Relaxed structures from a DFT study of F on N's site next to Sc on Ga's site in GaN (P63mc)

They can include metastable forms and reference structures, such as a clean host or a free molecule. Learned potentials proposed many of the starting structures, and made any amorphous part.

A periodic cell (FGa77N77Sc, charge +2), relaxed in HSE06:
156
Lattice="11.1469 -2.7582 5.178 -1.5924 -8.2745 10.356 6.3697 -5.5163 -10.356" pbc="T T T"
N 7.964 -6.432 -8.392
Ga 6.364 -7.357 -7.779
N 6.364 -7.358 -5.823
N 9.565 -7.365 -5.823
N 12.743 -7.358 -5.812
N 4.769 -4.602 -5.823
Ga 6.373 -9.194 -5.182
Ga 7.964 -6.476 -5.233
Ga 4.774 -6.439 -5.188
Ga 11.151 -6.442 -5.185
N 6.368 -9.198 -3.226
N 9.552 -9.195 -3.224
N 12.74 -9.198 -3.226
N 15.921 -9.197 -3.232
N 7.958 -6.463 -3.24
N 4.776 -6.436 -3.228
N 11.148 -6.446 -3.234
N 3.179 -3.675 -3.229
N 6.343 -3.665 -3.239
Ga 7.942 -4.607 -2.989
Ga 4.772 -10.118 -2.594
Ga 7.96 -10.117 -2.592
Ga 11.149 -10.114 -2.595
Ga 14.333 -10.116 -2.591
Ga 6.349 -7.37 -2.608
Ga 9.568 -7.365 -2.607
Ga 12.748 -7.364 -2.593
Ga 15.917 -7.361 -2.601
Ga 4.753 -4.605 -2.609
F 7.83 -4.668 -0.655
N 11.225 -4.64 -0.662
N 6.369 -12.87 -0.633
N 4.763 -10.126 -0.64
N 7.96 -10.107 -0.634
N 11.153 -10.11 -0.642
N 14.337 -10.116 -0.64
N 3.182 -7.356 -0.64
N 6.342 -7.372 -0.648
N 12.749 -7.373 -0.641
N 9.562 -7.346 -0.644
N 4.746 -4.608 -0.649
N 3.186 -1.839 -0.633
Ga 4.773 -11.963 0.007
Ga 7.954 -11.95 0.005
Ga 11.145 -11.943 0.001
Ga 14.336 -11.948 -0.003
Ga 6.342 -9.242 -0.001
Ga 9.573 -9.229 0
Ga 12.751 -9.204 -0.001
Ga 11.186 -6.457 0.01
Ga 4.753 -6.447 0.014
Ga 14.329 -6.435 -0.008
Ga 3.126 -3.675 -0.001
Ga 1.588 -0.913 0.007
Ga 7.941 -6.742 0.093
Ga 6.09 -3.538 0.094
N 9.559 -14.71 1.949
N 14.332 -11.953 1.949
N 3.187 -9.191 1.947
N 6.371 -9.19 1.949
N 9.554 -9.188 1.948
N 12.739 -9.196 1.949
N 3.185 -3.681 1.947
N 4.779 -11.954 1.965
N 7.961 -11.95 1.963
N 11.145 -11.95 1.952
N 1.593 -6.434 1.95
N 4.775 -6.435 1.955
N 7.958 -6.438 1.954
N 11.146 -6.435 1.953
N 6.364 -3.677 1.955
N 9.549 -3.681 1.981
Ga 6.371 -12.869 2.596
Ga 9.558 -12.867 2.587
Ga 12.74 -12.863 2.589
Ga 4.772 -10.11 2.581
Ga 7.963 -10.109 2.587
Ga 11.15 -10.113 2.587
Ga 14.326 -10.118 2.585
Ga 3.175 -7.358 2.591
Ga 6.345 -7.364 2.612
Ga 9.575 -7.361 2.608
Ga 12.738 -7.362 2.584
Ga 1.587 -4.599 2.591
Ga 4.754 -4.611 2.614
Ga 7.961 -4.596 2.611
Ga 11.159 -4.599 2.604
Ga 3.188 -1.842 2.58
Ga 6.375 -1.814 2.609
N 14.329 -15.63 4.549
N 9.562 -12.874 4.545
N 12.739 -12.873 4.537
N 1.615 -10.114 4.539
N 4.78 -10.101 4.534
N 7.967 -10.104 4.544
N 11.146 -10.112 4.536
N 3.185 -7.351 4.541
N 6.368 -7.353 4.546
N 12.721 -7.362 4.534
N 9.549 -7.35 4.543
N 1.594 -4.596 4.541
N 4.779 -4.598 4.548
N 7.954 -4.602 4.541
N 11.151 -4.597 4.549
N 6.374 -12.868 4.587
Ga 4.741 -11.931 5.123
Ga 7.996 -11.933 5.149
Ga 12.74 -14.707 5.182
Ga 14.325 -11.955 5.175
Ga 11.158 -11.948 5.171
Ga 3.19 -9.184 5.177
Ga 6.37 -9.189 5.173
Ga 9.565 -9.187 5.174
Ga 12.734 -9.199 5.178
Ga 1.594 -6.433 5.177
Ga 4.773 -6.437 5.184
Ga 7.958 -6.437 5.187
Ga 11.139 -6.434 5.182
Ga 3.184 -3.686 5.179
Ga 6.368 -3.678 5.185
Ga 9.552 -3.679 5.174
N 12.737 -14.708 7.13
N 11.158 -11.947 7.121
N 3.183 -9.191 7.133
N 6.361 -9.187 7.124
N 9.564 -9.187 7.122
N 1.589 -6.435 7.13
N 4.773 -6.434 7.131
N 7.961 -6.438 7.132
N 11.149 -6.435 7.128
N 7.973 -11.945 7.175
Ga 9.604 -12.895 7.748
Ga 7.966 -10.059 7.75
Ga 12.748 -12.871 7.764
Ga 1.591 -10.111 7.766
Ga 4.774 -10.094 7.75
Ga 11.151 -10.111 7.765
Ga 0 -7.354 7.768
Ga 3.18 -7.347 7.762
Ga 6.366 -7.343 7.765
Ga 9.558 -7.348 7.766
N 4.785 -10.106 9.713
N 11.148 -10.113 9.718
N 7.962 -10.027 9.695
N 3.182 -7.34 9.717
N 6.361 -7.336 9.716
N 9.562 -7.339 9.716
Sc 7.966 -11.951 10.297
Ga 11.189 -11.949 10.357
Ga 3.16 -9.154 10.356
Ga 9.576 -9.162 10.357
Ga 6.371 -9.147 10.368
N 11.148 -11.951 12.308
N 6.37 -9.191 12.31
N 9.554 -9.197 12.307
Ga 7.965 -10.101 12.96

A periodic cell (FGa77N77Sc), relaxed in HSE06:
156
Lattice="11.1469 -2.7582 5.178 -1.5924 -8.2745 10.356 6.3697 -5.5163 -10.356" pbc="T T T"
N 7.962 -6.436 -8.395
Ga 6.361 -7.36 -7.783
N 6.351 -7.37 -5.836
N 9.571 -7.365 -5.828
N 12.737 -7.339 -5.787
N 4.775 -4.599 -5.824
Ga 6.365 -9.206 -5.188
Ga 7.959 -6.486 -5.247
Ga 4.77 -6.436 -5.189
Ga 11.145 -6.424 -5.17
N 7.946 -6.493 -3.297
N 6.364 -9.215 -3.237
N 9.553 -9.203 -3.225
N 12.732 -9.187 -3.217
N 15.919 -9.192 -3.223
N 4.768 -6.43 -3.239
N 11.139 -6.418 -3.216
N 3.201 -3.679 -3.217
N 6.371 -3.675 -3.249
Ga 7.997 -4.607 -2.998
Ga 4.772 -10.121 -2.59
Ga 7.963 -10.118 -2.587
Ga 11.147 -10.118 -2.585
Ga 14.325 -10.112 -2.592
Ga 6.338 -7.378 -2.625
Ga 9.565 -7.369 -2.587
Ga 15.918 -7.355 -2.596
Ga 12.735 -7.347 -2.585
Ga 4.789 -4.602 -2.562
F 8.819 -5.037 -1.306
N 6.299 -7.392 -0.679
N 6.368 -12.873 -0.629
N 4.766 -10.129 -0.638
N 7.96 -10.118 -0.634
N 11.162 -10.136 -0.635
N 14.33 -10.115 -0.639
N 3.169 -7.355 -0.638
N 9.614 -7.418 -0.639
N 12.757 -7.351 -0.632
N 4.801 -4.587 -0.62
N 11.175 -4.563 -0.6
N 3.186 -1.839 -0.628
Ga 4.775 -11.958 0.006
Ga 7.962 -11.956 0
Ga 11.155 -11.965 -0.003
Ga 14.33 -11.953 -0.001
Ga 3.184 -9.191 -0.002
Ga 6.354 -9.209 -0.012
Ga 9.574 -9.22 0.001
Ga 12.739 -9.194 -0.002
Ga 4.751 -6.425 0
Sc 7.927 -6.357 -0.022
Ga 11.166 -6.435 -0.001
Ga 14.34 -6.433 0.008
Ga 3.208 -3.68 0.003
Ga 1.598 -0.921 0.005
Ga 6.528 -3.718 0.055
N 11.155 -11.95 1.949
N 6.364 -9.185 1.941
N 9.553 -14.702 1.952
N 4.777 -11.951 1.96
N 14.333 -11.951 1.953
N 7.961 -11.946 1.957
N 3.183 -9.19 1.951
N 9.563 -9.193 1.954
N 12.739 -9.192 1.952
N 1.591 -6.435 1.955
N 4.773 -6.432 1.957
N 7.962 -6.43 2.029
N 11.156 -6.434 1.958
N 3.177 -3.68 1.955
N 9.563 -3.679 1.996
N 6.334 -3.649 2.045
Ga 6.371 -12.871 2.584
Ga 9.563 -12.869 2.57
Ga 12.741 -12.87 2.591
Ga 4.776 -10.105 2.578
Ga 7.962 -10.095 2.567
Ga 11.15 -10.114 2.59
Ga 14.328 -10.111 2.588
Ga 3.184 -7.352 2.592
Ga 6.358 -7.353 2.61
Ga 9.565 -7.355 2.604
Ga 12.75 -7.355 2.593
Ga 1.591 -4.596 2.588
Ga 4.765 -4.592 2.607
Ga 7.935 -4.575 2.618
Ga 11.165 -4.603 2.605
Ga 3.195 -1.844 2.577
Ga 6.359 -1.823 2.616
N 9.575 -12.872 4.517
N 12.742 -12.869 4.544
N 1.608 -10.111 4.549
N 4.781 -10.104 4.531
N 7.964 -10.083 4.513
N 11.145 -10.113 4.543
N 3.186 -7.355 4.547
N 12.747 -7.353 4.545
N 1.593 -4.597 4.541
N 14.327 -15.628 4.556
N 6.376 -12.874 4.555
N 6.363 -7.355 4.558
N 9.563 -7.351 4.554
N 4.771 -4.604 4.563
N 7.96 -4.589 4.57
N 11.15 -4.596 4.555
Ga 4.756 -11.936 5.131
Ga 8.007 -11.919 5.094
Ga 12.737 -14.702 5.19
Ga 11.154 -11.95 5.182
Ga 3.192 -9.189 5.186
Ga 6.37 -9.191 5.178
Ga 9.56 -9.187 5.176
Ga 12.734 -9.19 5.18
Ga 1.597 -6.433 5.182
Ga 4.774 -6.437 5.192
Ga 7.963 -6.433 5.176
Ga 11.156 -6.437 5.182
Ga 3.186 -3.684 5.182
Ga 6.362 -3.67 5.184
Ga 9.553 -3.678 5.183
N 8.009 -11.909 7.031
N 12.737 -14.703 7.139
N 11.15 -11.95 7.137
N 3.197 -9.202 7.138
N 6.369 -9.197 7.129
N 9.559 -9.19 7.13
N 1.595 -6.441 7.135
N 4.777 -6.442 7.142
N 7.959 -6.436 7.132
N 11.145 -6.439 7.131
Ga 7.965 -10.104 7.744
Ga 9.552 -12.855 7.786
Ga 12.742 -12.866 7.774
Ga 1.604 -10.116 7.778
Ga 4.787 -10.115 7.793
Ga 11.15 -10.111 7.77
Ga 0.002 -7.356 7.774
Ga 3.187 -7.361 7.776
Ga 6.371 -7.358 7.77
Ga 9.552 -7.352 7.763
N 4.775 -10.115 9.733
N 7.961 -10.109 9.703
N 11.154 -10.108 9.724
N 3.183 -7.358 9.727
N 6.378 -7.365 9.721
N 9.55 -7.36 9.716
Ga 7.988 -11.882 10.421
Ga 11.173 -11.944 10.373
Ga 3.192 -9.206 10.358
Ga 6.358 -9.2 10.362
Ga 9.563 -9.19 10.355
N 11.16 -11.952 12.325
N 6.369 -9.194 12.317
N 9.551 -9.202 12.308
Ga 7.958 -10.101 12.967

A periodic cell (FGa77N77Sc, charge +2), relaxed in DD-r2SCAN (18.4% exact exchange):
156
Lattice="11.0986 -2.7462 5.1569 -1.5855 -8.2385 10.3138 6.342 -5.4924 -10.3138" pbc="T T T"
N 7.931 -6.404 -8.357
Ga 6.337 -7.325 -7.745
N 6.337 -7.326 -5.798
N 9.524 -7.333 -5.798
N 12.688 -7.326 -5.788
N 4.748 -4.582 -5.798
Ga 6.346 -9.154 -5.16
Ga 4.754 -6.411 -5.166
Ga 7.93 -6.447 -5.208
Ga 11.103 -6.414 -5.163
N 6.34 -9.159 -3.212
N 9.511 -9.155 -3.21
N 12.685 -9.158 -3.212
N 15.852 -9.157 -3.217
N 4.755 -6.408 -3.215
N 7.923 -6.435 -3.224
N 11.1 -6.419 -3.22
N 3.165 -3.659 -3.215
N 6.315 -3.649 -3.224
Ga 7.905 -4.588 -2.967
Ga 4.751 -10.074 -2.581
Ga 7.925 -10.073 -2.58
Ga 11.101 -10.07 -2.583
Ga 14.271 -10.072 -2.579
Ga 6.321 -7.339 -2.596
Ga 9.527 -7.333 -2.595
Ga 12.693 -7.332 -2.581
Ga 15.849 -7.328 -2.589
Ga 4.732 -4.586 -2.597
F 7.779 -4.658 -0.659
N 11.18 -4.621 -0.66
N 6.342 -12.814 -0.629
N 4.743 -10.083 -0.636
N 7.926 -10.063 -0.63
N 11.104 -10.065 -0.639
N 14.274 -10.072 -0.637
N 3.168 -7.325 -0.637
N 6.314 -7.341 -0.644
N 9.519 -7.311 -0.641
N 12.695 -7.341 -0.638
N 4.725 -4.589 -0.646
N 3.173 -1.831 -0.629
Ga 4.753 -11.911 0.009
Ga 7.921 -11.898 0.006
Ga 11.097 -11.89 0.003
Ga 14.274 -11.896 -0.002
Ga 6.315 -9.201 0.001
Ga 9.531 -9.187 0.001
Ga 12.696 -9.164 0
Ga 4.732 -6.42 0.014
Ga 11.138 -6.429 0.011
Ga 14.268 -6.407 -0.006
Ga 3.114 -3.66 0.001
Ga 1.582 -0.909 0.009
Ga 7.904 -6.707 0.091
Ga 6.068 -3.528 0.091
N 9.518 -14.647 1.942
N 11.096 -11.898 1.945
N 14.27 -11.901 1.942
N 3.173 -9.151 1.94
N 12.684 -9.156 1.942
N 6.344 -9.15 1.942
N 9.512 -9.147 1.941
N 1.586 -6.406 1.943
N 4.755 -6.407 1.947
N 7.924 -6.409 1.945
N 11.098 -6.407 1.945
N 3.173 -3.665 1.939
N 6.338 -3.662 1.946
N 4.759 -11.902 1.958
N 7.927 -11.898 1.956
N 9.507 -3.665 1.972
Ga 6.344 -12.813 2.588
Ga 9.517 -12.811 2.579
Ga 12.685 -12.807 2.58
Ga 4.752 -10.066 2.572
Ga 7.929 -10.065 2.579
Ga 11.102 -10.069 2.578
Ga 14.263 -10.075 2.575
Ga 3.162 -7.326 2.582
Ga 6.318 -7.331 2.602
Ga 9.533 -7.328 2.598
Ga 12.683 -7.33 2.575
Ga 1.581 -4.579 2.581
Ga 4.735 -4.591 2.604
Ga 7.927 -4.576 2.602
Ga 11.111 -4.578 2.594
Ga 3.174 -1.834 2.572
Ga 6.349 -1.807 2.599
N 14.267 -15.562 4.531
N 9.52 -12.818 4.529
N 12.684 -12.817 4.52
N 1.609 -10.07 4.521
N 4.76 -10.057 4.517
N 7.933 -10.061 4.528
N 11.098 -10.068 4.518
N 3.172 -7.319 4.524
N 6.341 -7.32 4.528
N 9.508 -7.318 4.525
N 12.666 -7.33 4.517
N 1.588 -4.575 4.523
N 4.759 -4.578 4.529
N 7.921 -4.582 4.523
N 11.103 -4.577 4.531
N 6.347 -12.812 4.57
Ga 4.721 -11.879 5.105
Ga 7.96 -11.881 5.132
Ga 12.686 -14.643 5.162
Ga 11.11 -11.896 5.151
Ga 14.262 -11.903 5.156
Ga 12.678 -9.159 5.158
Ga 3.176 -9.144 5.157
Ga 6.342 -9.149 5.153
Ga 9.524 -9.146 5.154
Ga 1.587 -6.405 5.157
Ga 4.753 -6.408 5.164
Ga 7.924 -6.409 5.167
Ga 11.091 -6.405 5.162
Ga 3.171 -3.669 5.159
Ga 6.341 -3.663 5.165
Ga 9.512 -3.663 5.154
N 12.682 -14.644 7.102
N 11.11 -11.894 7.092
N 3.17 -9.151 7.105
N 6.334 -9.147 7.095
N 9.523 -9.147 7.093
N 1.583 -6.407 7.102
N 4.753 -6.406 7.103
N 7.927 -6.41 7.104
N 11.101 -6.407 7.1
N 7.937 -11.895 7.153
Ga 9.564 -12.839 7.718
Ga 12.693 -12.815 7.734
Ga 1.584 -10.067 7.736
Ga 11.103 -10.067 7.735
Ga 4.754 -10.05 7.72
Ga 7.932 -10.014 7.72
Ga 0.001 -7.321 7.739
Ga 3.167 -7.315 7.732
Ga 6.338 -7.31 7.735
Ga 9.517 -7.316 7.736
N 4.767 -10.064 9.674
N 11.1 -10.069 9.679
N 7.928 -9.979 9.655
N 3.169 -7.309 9.679
N 6.333 -7.303 9.678
N 9.521 -7.307 9.678
Sc 7.924 -11.904 10.247
Ga 11.141 -11.897 10.316
Ga 3.148 -9.116 10.315
Ga 6.344 -9.107 10.327
Ga 9.536 -9.122 10.316
N 11.1 -11.899 12.259
N 6.343 -9.151 12.261
N 9.513 -9.157 12.258
Ga 7.931 -10.058 12.908

A periodic cell (FGa77N77Sc), relaxed in DD-r2SCAN (18.4% exact exchange):
156
Lattice="11.0986 -2.7462 5.1569 -1.5855 -8.2385 10.3138 6.342 -5.4924 -10.3138" pbc="T T T"
N 7.926 -6.408 -8.363
Ga 6.332 -7.328 -7.752
N 6.323 -7.339 -5.813
N 9.528 -7.333 -5.805
N 12.681 -7.307 -5.765
N 4.754 -4.579 -5.801
Ga 6.336 -9.167 -5.168
Ga 7.923 -6.457 -5.226
Ga 4.748 -6.408 -5.169
Ga 11.096 -6.396 -5.151
N 7.91 -6.465 -3.283
N 6.336 -9.176 -3.226
N 9.511 -9.163 -3.214
N 15.849 -9.152 -3.212
N 12.676 -9.147 -3.205
N 4.746 -6.402 -3.228
N 11.09 -6.389 -3.205
N 3.187 -3.663 -3.206
N 6.344 -3.659 -3.236
Ga 7.964 -4.586 -2.984
Ga 4.75 -10.078 -2.581
Ga 7.927 -10.075 -2.578
Ga 11.098 -10.074 -2.575
Ga 14.261 -10.068 -2.583
Ga 6.308 -7.347 -2.616
Ga 9.523 -7.337 -2.578
Ga 12.679 -7.315 -2.576
Ga 15.848 -7.323 -2.587
Ga 4.768 -4.582 -2.552
F 8.794 -5.01 -1.31
N 6.266 -7.362 -0.679
N 6.339 -12.817 -0.628
N 4.744 -10.086 -0.637
N 7.925 -10.074 -0.633
N 11.113 -10.093 -0.634
N 14.267 -10.072 -0.638
N 9.574 -7.386 -0.639
N 3.153 -7.323 -0.637
N 12.702 -7.319 -0.631
N 4.78 -4.567 -0.619
N 11.128 -4.543 -0.599
N 3.171 -1.831 -0.627
Ga 4.753 -11.907 0.004
Ga 7.927 -11.904 -0.001
Ga 11.105 -11.914 -0.004
Ga 14.267 -11.902 -0.003
Ga 6.326 -9.17 -0.014
Ga 9.532 -9.18 0
Ga 12.683 -9.154 -0.003
Ga 4.727 -6.398 -0.002
Ga 11.118 -6.406 -0.003
Ga 14.277 -6.405 0.007
Sc 7.889 -6.322 -0.028
Ga 3.193 -3.663 0.002
Ga 1.589 -0.917 0.003
Ga 6.502 -3.704 0.053
N 9.51 -14.639 1.942
N 4.755 -11.899 1.95
N 7.925 -11.894 1.947
N 11.105 -11.899 1.939
N 14.27 -11.9 1.943
N 3.169 -9.15 1.941
N 9.52 -9.153 1.944
N 12.683 -9.152 1.942
N 6.335 -9.145 1.931
N 1.584 -6.407 1.945
N 4.751 -6.404 1.947
N 11.107 -6.407 1.948
N 3.162 -3.664 1.946
N 7.926 -6.401 2.021
N 9.519 -3.665 1.982
N 6.305 -3.633 2.034
Ga 6.342 -12.815 2.572
Ga 9.521 -12.813 2.558
Ga 12.685 -12.814 2.578
Ga 4.755 -10.061 2.566
Ga 7.926 -10.051 2.554
Ga 11.101 -10.07 2.577
Ga 14.264 -10.068 2.576
Ga 3.169 -7.321 2.58
Ga 6.329 -7.321 2.597
Ga 9.523 -7.323 2.591
Ga 12.694 -7.323 2.581
Ga 1.583 -4.577 2.576
Ga 4.743 -4.572 2.595
Ga 7.899 -4.554 2.608
Ga 11.115 -4.583 2.592
Ga 3.179 -1.836 2.566
Ga 6.33 -1.815 2.603
N 14.264 -15.561 4.535
N 6.348 -12.818 4.535
N 9.533 -12.816 4.497
N 12.686 -12.813 4.523
N 1.601 -10.067 4.529
N 4.76 -10.06 4.511
N 11.096 -10.069 4.523
N 7.929 -10.039 4.492
N 3.171 -7.323 4.526
N 6.334 -7.323 4.537
N 9.521 -7.319 4.533
N 12.692 -7.321 4.525
N 1.585 -4.577 4.521
N 4.75 -4.584 4.542
N 11.101 -4.576 4.534
N 7.924 -4.569 4.551
Ga 4.735 -11.885 5.11
Ga 7.971 -11.867 5.07
Ga 12.681 -14.639 5.167
Ga 11.105 -11.898 5.159
Ga 14.267 -11.898 5.153
Ga 6.342 -9.151 5.155
Ga 12.677 -9.15 5.157
Ga 3.178 -9.15 5.164
Ga 9.518 -9.146 5.153
Ga 1.589 -6.405 5.16
Ga 4.753 -6.409 5.17
Ga 7.927 -6.406 5.153
Ga 11.107 -6.409 5.159
Ga 3.171 -3.668 5.159
Ga 6.333 -3.654 5.162
Ga 9.511 -3.663 5.161
N 7.976 -11.856 6.998
N 12.681 -14.64 7.108
N 11.101 -11.898 7.105
N 3.182 -9.162 7.107
N 6.34 -9.158 7.098
N 9.517 -9.15 7.098
N 1.587 -6.413 7.104
N 4.755 -6.414 7.111
N 7.924 -6.408 7.101
N 11.096 -6.411 7.1
Ga 12.686 -12.811 7.741
Ga 1.596 -10.072 7.746
Ga 7.93 -10.06 7.711
Ga 11.101 -10.067 7.737
Ga 0.001 -7.324 7.741
Ga 3.172 -7.329 7.743
Ga 6.342 -7.326 7.736
Ga 9.509 -7.321 7.73
Ga 9.511 -12.798 7.753
Ga 4.765 -10.072 7.761
N 4.753 -10.072 9.692
N 7.924 -10.067 9.661
N 11.105 -10.064 9.683
N 3.168 -7.327 9.685
N 6.349 -7.334 9.68
N 9.507 -7.329 9.674
Ga 11.125 -11.892 10.33
Ga 3.177 -9.167 10.315
Ga 6.329 -9.161 10.317
Ga 9.52 -9.152 10.311
Ga 7.949 -11.835 10.372
N 11.111 -11.9 12.273
N 6.341 -9.154 12.264
N 9.509 -9.164 12.255
Ga 7.922 -10.059 12.911

A periodic cell (FGa77N77Sc, charge +2), relaxed in r2SCAN:
156
Lattice="11.1433 -2.7573 5.1844 -1.5919 -8.2718 10.3687 6.3676 -5.5145 -10.3687" pbc="T T T"
N 7.962 -6.43 -8.403
Ga 6.362 -7.354 -7.786
N 6.363 -7.355 -5.83
N 9.562 -7.362 -5.83
N 12.739 -7.355 -5.819
N 4.767 -4.601 -5.83
Ga 6.372 -9.191 -5.186
Ga 7.961 -6.472 -5.235
Ga 4.773 -6.437 -5.192
Ga 11.148 -6.44 -5.189
N 6.366 -9.195 -3.23
N 9.549 -9.192 -3.228
N 12.736 -9.195 -3.231
N 15.916 -9.194 -3.236
N 7.955 -6.462 -3.243
N 4.774 -6.434 -3.233
N 11.145 -6.444 -3.237
N 3.178 -3.674 -3.233
N 6.34 -3.664 -3.243
Ga 7.938 -4.606 -2.974
Ga 4.771 -10.114 -2.594
Ga 7.958 -10.114 -2.593
Ga 11.146 -10.111 -2.596
Ga 14.329 -10.112 -2.592
Ga 6.347 -7.368 -2.609
Ga 9.565 -7.362 -2.608
Ga 12.744 -7.362 -2.594
Ga 15.913 -7.358 -2.602
Ga 4.752 -4.604 -2.61
F 7.811 -4.676 -0.671
N 11.223 -4.637 -0.663
N 6.368 -12.865 -0.634
N 4.762 -10.123 -0.64
N 7.959 -10.104 -0.635
N 11.15 -10.106 -0.643
N 14.332 -10.113 -0.641
N 3.181 -7.354 -0.641
N 6.339 -7.37 -0.649
N 12.746 -7.37 -0.642
N 9.56 -7.342 -0.646
N 4.744 -4.608 -0.65
N 3.186 -1.838 -0.634
Ga 4.772 -11.959 0.009
Ga 7.953 -11.946 0.007
Ga 11.142 -11.939 0.004
Ga 14.332 -11.945 -0.001
Ga 6.341 -9.239 0.002
Ga 9.569 -9.225 0.003
Ga 12.747 -9.201 0.001
Ga 11.183 -6.454 0.012
Ga 4.752 -6.446 0.016
Ga 14.325 -6.432 -0.005
Ga 3.126 -3.674 0.002
Ga 1.588 -0.912 0.009
Ga 7.937 -6.736 0.093
Ga 6.091 -3.54 0.093
N 3.185 -3.679 1.95
N 9.556 -14.705 1.952
N 4.778 -11.95 1.966
N 7.959 -11.946 1.964
N 11.142 -11.946 1.954
N 14.328 -11.949 1.952
N 3.186 -9.188 1.95
N 6.369 -9.187 1.952
N 9.551 -9.185 1.951
N 12.735 -9.193 1.952
N 1.592 -6.432 1.953
N 4.774 -6.433 1.957
N 7.956 -6.435 1.956
N 11.144 -6.433 1.955
N 6.363 -3.676 1.957
N 9.547 -3.679 1.982
Ga 6.369 -12.865 2.601
Ga 9.555 -12.862 2.593
Ga 12.737 -12.858 2.595
Ga 4.771 -10.107 2.587
Ga 7.961 -10.106 2.593
Ga 11.147 -10.11 2.593
Ga 14.321 -10.115 2.59
Ga 3.174 -7.356 2.597
Ga 6.343 -7.361 2.617
Ga 9.573 -7.358 2.613
Ga 12.735 -7.359 2.59
Ga 1.587 -4.597 2.596
Ga 4.753 -4.609 2.618
Ga 7.959 -4.594 2.614
Ga 11.156 -4.597 2.608
Ga 3.187 -1.841 2.586
Ga 6.374 -1.813 2.614
N 12.735 -12.868 4.543
N 1.614 -10.111 4.544
N 4.779 -10.098 4.54
N 11.143 -10.109 4.542
N 12.717 -7.36 4.54
N 3.185 -7.348 4.547
N 9.547 -7.348 4.548
N 1.594 -4.594 4.547
N 7.953 -4.6 4.545
N 14.325 -15.625 4.554
N 6.372 -12.864 4.589
N 9.559 -12.869 4.552
N 7.965 -10.102 4.551
N 6.366 -7.35 4.551
N 4.778 -4.596 4.553
N 11.147 -4.595 4.554
Ga 4.741 -11.929 5.133
Ga 12.737 -14.702 5.19
Ga 14.32 -11.951 5.184
Ga 7.991 -11.93 5.16
Ga 11.155 -11.944 5.18
Ga 3.189 -9.181 5.185
Ga 6.368 -9.186 5.181
Ga 9.562 -9.184 5.183
Ga 12.73 -9.196 5.187
Ga 1.594 -6.431 5.186
Ga 4.772 -6.434 5.192
Ga 7.956 -6.435 5.195
Ga 11.136 -6.431 5.191
Ga 3.183 -3.684 5.187
Ga 6.367 -3.677 5.193
Ga 9.55 -3.678 5.182
N 12.733 -14.703 7.139
N 11.154 -11.943 7.13
N 3.182 -9.188 7.142
N 6.36 -9.184 7.133
N 9.561 -9.184 7.131
N 1.589 -6.433 7.139
N 4.772 -6.432 7.139
N 7.959 -6.436 7.14
N 11.146 -6.433 7.137
N 7.97 -11.942 7.188
Ga 9.602 -12.89 7.761
Ga 12.744 -12.867 7.776
Ga 1.591 -10.107 7.778
Ga 4.773 -10.09 7.762
Ga 7.964 -10.055 7.763
Ga 11.148 -10.107 7.777
Ga 0.001 -7.351 7.78
Ga 3.18 -7.345 7.774
Ga 6.364 -7.34 7.777
Ga 9.555 -7.345 7.778
N 4.786 -10.103 9.724
N 11.145 -10.109 9.73
N 7.96 -10.023 9.707
N 3.182 -7.339 9.729
N 6.359 -7.333 9.728
N 9.56 -7.337 9.728
Sc 7.952 -11.954 10.306
Ga 11.185 -11.944 10.372
Ga 3.16 -9.152 10.372
Ga 9.574 -9.16 10.372
Ga 6.37 -9.145 10.383
N 11.145 -11.947 12.324
N 6.369 -9.188 12.326
N 9.552 -9.193 12.322
Ga 7.963 -10.098 12.977
